r2SCAN predicts that Nb8Pd(001) surface in Fmmm (13.7 Å film) has a density of states within about 0.2 eV of the Fermi level of 1.096 states/eV per atom.
HSE06 gives Mg substituting for V in V2CS in P63/mmc (1 in 16) a density of states within about 0.4 eV of the Fermi level of 0.252 states/eV per atom.
MEAM (force field) predicts that CoNiAl12 in P-1 has a transverse speed of sound in a polycrystal of 3.285 km/s and an elastic Debye temperature of 440.7 K.
PBE0 gives the Cl_Se defect (next to 1 Si and 1 Sn) in SnGe2SiSe8 in P2 (1 in 16) a calculated widest gap near the Fermi level of 1.616 eV, a calculated gap between filled and empty levels of 1.616 eV, a net spin moment of the cell of 1 μB and a largest spin moment on one atom of 0.220 μB.
HISS predicts that GaAlPSb(010) surface in Cm (4.1 Å film) has an electron affinity of 3.54 eV.
PBEsol predicts that Sn substituting for Ge in FeGe2 in I4/mcm (1 in 16) has a density of states within about 0.4 eV of the Fermi level of 0.569 states/eV per atom, a spin polarisation near the Fermi level of -31.01 %, a net spin moment of the cell of 8.458 μB and a largest spin moment on one atom of 1.230 μB.
WC gives the Ge_P defect (site 4 of 6) in Ga7P6As in Cm (1 in 12) (remark: doubtful: it includes the strain energy of another functional's geometry) a substitution energy of 1.44 eV.
r2SCAN predicts that Ti4PdPt3 in Fmm2 has an energy of formation of -0.90 eV/atom.
PET-OMat-S (machine-learned potential) gives a neutral P vacancy (next to 2 La and 4 Y) in LaYP2 in P4/mmm (32-atom cell, from the pure elements) a defect formation energy of 2.66 eV.
PBEsol predicts that a neutral Nb-on-Sc antisite in Ba3Sc2NbO9 in P-3m1 (30-atom cell) has a mean outward shift of the defect site's first shell of neighbours of -0.087 Å and a largest shift of a host atom of 0.097 Å.
r2SCAN gives the (110) surface of TiTaWRu in P4mm (17.7 Å film) a density of states within about 0.2 eV of the Fermi level of 0.742 states/eV per atom.
PBEsol gives CaSnF6 in Fm-3m a calculated smallest direct gap of 5.688 eV.